Simulation summary

Calculations on N on O's site in θ-Al2O3 (C2/m) (charge 0, spin 1/2, on the O site with 3 Al at a mean 1.79 Å, about Cs symmetry, nucleus: Al with 3 O at 1.75 to 1.79 Å and 1 N at 1.82 Å, 1.82 Å from the atom with the most spin, mean of 2 alike) with HSE yield a quadrupole coupling eQVzz/h of ²⁷Al of 5.77 MHz, a field-gradient asymmetry η of 0.28, a net spin on the atom (in its Voronoi cell) of 0.005 electrons, a net s spin on the atom (in its PAW sphere) of -0.004 electrons, a net p spin on the atom (in its PAW sphere) of -0.004 electrons and a net d spin on the atom (in its PAW sphere) of 0.005 electrons.

With HSE, we obtain for N-site P (PN) in AlN (charge +3, spin 1/2, about C1 symmetry, nucleus: Al with 3 N at 1.82 to 1.87 Å and 1 P at 2.22 Å, 2.22 Å from the atom with the most spin) (remark: a lower, rearranged state exists) a quadrupole coupling eQVzz/h of ²⁷Al of 11.0 MHz, a field-gradient asymmetry η of 0.28, a net spin on the atom (in its Voronoi cell) of 0.001 electrons, a net s spin on the atom (in its PAW sphere) of -0.002 electrons, a net p spin on the atom (in its PAW sphere) of -0.003 electrons and a net d spin on the atom (in its PAW sphere) of 0.001 electrons.